Simulation summary

MgMn4O8 (space group #216)
functional: PBE
net magnetic moment μ: 0.77 μB per atom

La2MnFeSi2 (space group P-4m2)
functional: PBEsol
net magnetic moment μ: 0.31 μB per atom

CdCrB3O7 (space group Cmme)
functional: PBE+U
net magnetic moment μ: 0.00 μB per atom

Sr2GeMnO6 (space group #164)
functional: HSE03
remark: not the ground state
net magnetic moment μ: 0.30 μB per atom